DFT results

Task: estimate the PBEsol (partly with r²SCAN force constants) + T-matrix and Boltzmann transport result for copper on the silicon site (Cu_{Si}) in 4H-SiC (4H polytype, hexagonal (h) Si site, neutral, 3 unpaired electrons, 1e20 defects/cm³) (remark: the same calculation in r2SCAN missed its lab check; leaves out scattering by the defect's spin or reorientation; from a small supercell, whose images affect the defect strongly).
Answer: average phonon-defect relaxation rate 1/τ at 2 THz, force-constant change only 0.14 ns⁻¹, average phonon-defect relaxation rate 1/τ at 3 THz, force-constant change only 0.71 ns⁻¹, average phonon-defect relaxation rate 1/τ at 4 THz, force-constant change only 2.4 ns⁻¹, average phonon-defect relaxation rate 1/τ at 6 THz, force-constant change only 26 ns⁻¹, average phonon-defect relaxation rate 1/τ at 8 THz, force-constant change only 120 ns⁻¹ and average phonon-defect relaxation rate 1/τ at 12 THz, force-constant change only 89 ns⁻¹

Q: What does r²SCAN + T-matrix and Boltzmann transport give for interstitial boron (Bᵢ) in AlN (aluminum nitride) (charge +3, no free-carrier scattering, 1e20 defects/cm³) (remark: this method missed its lab check on dopants that give free carriers; the defect's scattering is probably a little low)?
A: The average phonon-defect relaxation rate 1/τ at 2 THz, force-constant change only is 0.65 ns⁻¹, the average phonon-defect relaxation rate 1/τ at 3 THz, force-constant change only is 4.3 ns⁻¹, the average phonon-defect relaxation rate 1/τ at 4 THz, force-constant change only is 21 ns⁻¹, the average phonon-defect relaxation rate 1/τ at 6 THz, force-constant change only is 200 ns⁻¹, the average phonon-defect relaxation rate 1/τ at 8 THz, force-constant change only is 190 ns⁻¹ and the average phonon-defect relaxation rate 1/τ at 12 THz, force-constant change only is 190 ns⁻¹.

Q: What does r²SCAN + T-matrix and Boltzmann transport give for fluorine on the nitrogen site (F_{N}) in GaN (gallium nitride) (charge +2, no free-carrier scattering, 1e20 defects/cm³) (remark: this method missed its lab check on dopants that give free carriers; the defect's scattering is probably a little low)?
A: The average phonon-defect relaxation rate 1/τ at 1 THz, force-constant change only is 0.058 ns⁻¹, the average phonon-defect relaxation rate 1/τ at 1.5 THz, force-constant change only is 0.35 ns⁻¹, the average phonon-defect relaxation rate 1/τ at 2 THz, force-constant change only is 1.5 ns⁻¹, the average phonon-defect relaxation rate 1/τ at 3 THz, force-constant change only is 43 ns⁻¹, the average phonon-defect relaxation rate 1/τ at 4 THz, force-constant change only is 83 ns⁻¹ and the average phonon-defect relaxation rate 1/τ at 6 THz, force-constant change only is 62 ns⁻¹.

Q: What does r²SCAN + T-matrix and Boltzmann transport give for interstitial iron (Feᵢ) in Si (neutral, 2 unpaired electrons, 1e20 defects/cm³) (remark: this method missed its lab check; leaves out scattering by the defect's spin or reorientation)?
A: The average phonon-defect relaxation rate 1/τ at 1 THz, force-constant change only is 0.00085 ns⁻¹, the average phonon-defect relaxation rate 1/τ at 1.5 THz, force-constant change only is 0.0076 ns⁻¹, the average phonon-defect relaxation rate 1/τ at 2 THz, force-constant change only is 0.044 ns⁻¹, the average phonon-defect relaxation rate 1/τ at 3 THz, force-constant change only is 1.2 ns⁻¹, the average phonon-defect relaxation rate 1/τ at 4 THz, force-constant change only is 16 ns⁻¹ and the average phonon-defect relaxation rate 1/τ at 6 THz, force-constant change only is 34 ns⁻¹.

Task: estimate the r²SCAN + T-matrix and Boltzmann transport result for interstitial sodium (Naᵢ) in alpha-Al₂O₃ (charge +1, no free-carrier scattering, 1e20 defects/cm³) (remark: this method missed its lab check on dopants that give free carriers; the defect's scattering is probably a little low).
Answer: average phonon-defect relaxation rate 1/τ at 2 THz, force-constant change only 0.23 ns⁻¹, average phonon-defect relaxation rate 1/τ at 3 THz, force-constant change only 1.2 ns⁻¹, average phonon-defect relaxation rate 1/τ at 4 THz, force-constant change only 4.3 ns⁻¹, average phonon-defect relaxation rate 1/τ at 6 THz, force-constant change only 36 ns⁻¹, average phonon-defect relaxation rate 1/τ at 8 THz, force-constant change only 120 ns⁻¹ and average phonon-defect relaxation rate 1/τ at 12 THz, force-constant change only 160 ns⁻¹

Task: estimate the PBEsol (partly with r²SCAN force constants) + T-matrix and Boltzmann transport result for tin on the hafnium site (Sn_{Hf}) in monoclinic HfO₂ [P2₁/c, no. 14] (charge -2, no free-carrier scattering, 1e20 defects/cm³) (remark: the same calculation in r2SCAN missed its lab check on dopants that give free carriers; the defect's scattering is probably a little low; the host's anharmonic force constants fit less well than usual).
Answer: average phonon-defect relaxation rate 1/τ at 1.5 THz, force-constant change only 6.5 ns⁻¹, average phonon-defect relaxation rate 1/τ at 2 THz, force-constant change only 32 ns⁻¹, average phonon-defect relaxation rate 1/τ at 3 THz, force-constant change only 79 ns⁻¹, average phonon-defect relaxation rate 1/τ at 4 THz, force-constant change only 69 ns⁻¹, average phonon-defect relaxation rate 1/τ at 6 THz, force-constant change only 92 ns⁻¹ and average phonon-defect relaxation rate 1/τ at 8 THz, force-constant change only 120 ns⁻¹

Q: What does PBEsol (partly with r²SCAN force constants) + T-matrix and Boltzmann transport give for bismuth on the silicon site (Bi_{Si}) in zinc-blende GeSi (ordered model, charge +1, no free-carrier scattering, 1e20 defects/cm³) (remark: the same calculation in r2SCAN missed its lab check on dopants that give free carriers; from a small supercell, whose images affect the defect strongly; the real, disordered material conducts heat much less well)?
A: The average phonon-defect relaxation rate 1/τ at 0.5 THz, force-constant change only is 0.0033 ns⁻¹, the average phonon-defect relaxation rate 1/τ at 1 THz, force-constant change only is 0.064 ns⁻¹, the average phonon-defect relaxation rate 1/τ at 1.5 THz, force-constant change only is 0.56 ns⁻¹, the average phonon-defect relaxation rate 1/τ at 2 THz, force-constant change only is 12 ns⁻¹, the average phonon-defect relaxation rate 1/τ at 3 THz, force-constant change only is 38 ns⁻¹ and the average phonon-defect relaxation rate 1/τ at 4 THz, force-constant change only is 30 ns⁻¹.

Q: What does HSE06 (partly with r²SCAN force constants) + T-matrix and Boltzmann transport give for La on Zn's site in wurtzite ZnO [P63mc] (charge +1, no free-carrier scattering, 1e20 defects/cm³) (remark: the same calculation in r2SCAN missed its lab check on dopants that give free carriers; the defect's scattering is probably a little low; the longest shear waves are probably too slow)?
A: The average phonon-defect relaxation rate 1/τ at 0.5 THz, force-constant change only is 0.17 ns⁻¹ and the average phonon-defect relaxation rate 1/τ at 1 THz, force-constant change only is 2.4 ns⁻¹.

Task: estimate the HSE06 (partly with r²SCAN force constants) + T-matrix and Boltzmann transport result for cobalt on the indium site (Co_{In}) in c-In₂O₃ (S6-symmetric In site, neutral, 1e20 defects/cm³) (remark: the same calculation in r2SCAN missed its lab check).
Answer: average phonon-defect relaxation rate 1/τ at 0.5 THz, force-constant change only 0.0080 ns⁻¹, average phonon-defect relaxation rate 1/τ at 1 THz, force-constant change only 0.10 ns⁻¹, average phonon-defect relaxation rate 1/τ at 1.5 THz, force-constant change only 0.47 ns⁻¹, average phonon-defect relaxation rate 1/τ at 2 THz, force-constant change only 1.6 ns⁻¹, average phonon-defect relaxation rate 1/τ at 3 THz, force-constant change only 19 ns⁻¹ and average phonon-defect relaxation rate 1/τ at 4 THz, force-constant change only 31 ns⁻¹

Q: What does HSE06 (partly with r²SCAN force constants) + T-matrix and Boltzmann transport give for vanadium on the indium site in ZnInGaO₄ (zinc indium gallium oxide) [R3m, no. 160] (ordered model, charge +2, no free-carrier scattering, 1e20 defects/cm³) (remark: the same calculation in r2SCAN missed its lab check on dopants that give free carriers; the defect's scattering is probably a little low; the change in the bonds probably reaches beyond the atoms calculated; the real, disordered material conducts heat much less well)?
A: The average phonon-defect relaxation rate 1/τ at 0.5 THz, force-constant change only is 0.078 ns⁻¹, the average phonon-defect relaxation rate 1/τ at 1 THz, force-constant change only is 1.1 ns⁻¹, the average phonon-defect relaxation rate 1/τ at 1.5 THz, force-constant change only is 6.5 ns⁻¹, the average phonon-defect relaxation rate 1/τ at 2 THz, force-constant change only is 27 ns⁻¹, the average phonon-defect relaxation rate 1/τ at 3 THz, force-constant change only is 100 ns⁻¹ and the average phonon-defect relaxation rate 1/τ at 4 THz, force-constant change only is 110 ns⁻¹.

Q: What does HSE06 (partly with r²SCAN force constants) + T-matrix and Boltzmann transport give for substitutional tungsten (W_{C}) in diamond (C) (neutral, 2 unpaired electrons, 1e20 defects/cm³) (remark: the same calculation in r2SCAN missed its lab check; leaves out scattering by the defect's spin or reorientation; from a small supercell, whose images affect the defect strongly)?
A: The average phonon-defect relaxation rate 1/τ at 4 THz, force-constant change only is 0.61 ns⁻¹, the average phonon-defect relaxation rate 1/τ at 6 THz, force-constant change only is 3.5 ns⁻¹, the average phonon-defect relaxation rate 1/τ at 8 THz, force-constant change only is 14 ns⁻¹, the average phonon-defect relaxation rate 1/τ at 12 THz, force-constant change only is 310 ns⁻¹, the average phonon-defect relaxation rate 1/τ at 16 THz, force-constant change only is 190 ns⁻¹ and the average phonon-defect relaxation rate 1/τ at 24 THz, force-constant change only is 120 ns⁻¹.

Task: estimate the r²SCAN + T-matrix and Boltzmann transport result for aluminum on the gallium site (Al_{Ga}) in monoclinic Ga₂O₃ (tetrahedral Ga site, neutral, 1e20 defects/cm³) (remark: this method missed its lab check).
Answer: average phonon-defect relaxation rate 1/τ at 1.5 THz, force-constant change only 0.055 ns⁻¹, average phonon-defect relaxation rate 1/τ at 2 THz, force-constant change only 0.22 ns⁻¹, average phonon-defect relaxation rate 1/τ at 3 THz, force-constant change only 1.2 ns⁻¹, average phonon-defect relaxation rate 1/τ at 4 THz, force-constant change only 8.3 ns⁻¹ and average phonon-defect relaxation rate 1/τ at 6 THz, force-constant change only 14 ns⁻¹

Q: What does PBEsol (partly with r²SCAN force constants) + T-matrix and Boltzmann transport give for silicon on the antimony site (Si_{Sb}) in AlSb (aluminum antimonide) (charge -1, no free-carrier scattering, 1e20 defects/cm³) (remark: the same calculation in r2SCAN missed its lab check on dopants that give free carriers; the defect's scattering is probably a little low)?
A: The average phonon-defect relaxation rate 1/τ at 0.5 THz, force-constant change only is 0.0021 ns⁻¹, the average phonon-defect relaxation rate 1/τ at 1 THz, force-constant change only is 0.056 ns⁻¹, the average phonon-defect relaxation rate 1/τ at 1.5 THz, force-constant change only is 1.1 ns⁻¹, the average phonon-defect relaxation rate 1/τ at 2 THz, force-constant change only is 4.6 ns⁻¹ and the average phonon-defect relaxation rate 1/τ at 3 THz, force-constant change only is 1.9 ns⁻¹.

Task: estimate the PBEsol (partly with r²SCAN force constants) + T-matrix and Boltzmann transport result for As on Sn's site in rutile SnO2 [P42/mnm] (charge +1, no free-carrier scattering, 1e20 defects/cm³) (remark: the same calculation in r2SCAN missed its lab check on dopants that give free carriers; the defect's scattering is probably a little low).
Answer: average phonon-defect relaxation rate 1/τ at 1.5 THz, force-constant change only 0.29 ns⁻¹, average phonon-defect relaxation rate 1/τ at 2 THz, force-constant change only 1.1 ns⁻¹, average phonon-defect relaxation rate 1/τ at 3 THz, force-constant change only 22 ns⁻¹, average phonon-defect relaxation rate 1/τ at 4 THz, force-constant change only 25 ns⁻¹, average phonon-defect relaxation rate 1/τ at 6 THz, force-constant change only 45 ns⁻¹ and average phonon-defect relaxation rate 1/τ at 8 THz, force-constant change only 96 ns⁻¹

Q: What does HSE06 (partly with r²SCAN force constants) + T-matrix and Boltzmann transport give for fluorine on the arsenic site (F_{As}) in AlAs (aluminum arsenide) (neutral, F relaxed off the site, like an interstitial beside a vacancy, 1e20 defects/cm³) (remark: the same calculation in r2SCAN missed its lab check)?
A: The average phonon-defect relaxation rate 1/τ at 0.5 THz, force-constant change only is 0.049 ns⁻¹, the average phonon-defect relaxation rate 1/τ at 1 THz, force-constant change only is 1.1 ns⁻¹, the average phonon-defect relaxation rate 1/τ at 1.5 THz, force-constant change only is 12 ns⁻¹, the average phonon-defect relaxation rate 1/τ at 2 THz, force-constant change only is 120 ns⁻¹, the average phonon-defect relaxation rate 1/τ at 3 THz, force-constant change only is 79 ns⁻¹ and the average phonon-defect relaxation rate 1/τ at 4 THz, force-constant change only is 91 ns⁻¹.

Q: What does PBEsol (partly with r²SCAN force constants) + T-matrix and Boltzmann transport give for carbon on the magnesium site (C_{Mg}) in MgO (magnesium oxide) (charge -2, 2 unpaired electrons, C relaxed off the site, like an interstitial beside a vacancy, no free-carrier scattering, 1e20 defects/cm³) (remark: the same calculation in r2SCAN missed its lab check on dopants that give free carriers; the defect's scattering is probably a little low; leaves out scattering by the defect's spin or reorientation)?
A: The average phonon-defect relaxation rate 1/τ at 2 THz, force-constant change only is 110 ns⁻¹, the average phonon-defect relaxation rate 1/τ at 3 THz, force-constant change only is 330 ns⁻¹, the average phonon-defect relaxation rate 1/τ at 4 THz, force-constant change only is 150 ns⁻¹, the average phonon-defect relaxation rate 1/τ at 6 THz, force-constant change only is 280 ns⁻¹, the average phonon-defect relaxation rate 1/τ at 8 THz, force-constant change only is 230 ns⁻¹ and the average phonon-defect relaxation rate 1/τ at 12 THz, force-constant change only is 270 ns⁻¹.